DFT results

r²SCAN+rVV10 predicts that monoclinic Li3InCl6 has a formation energy per atom of -1.8 eV per atom.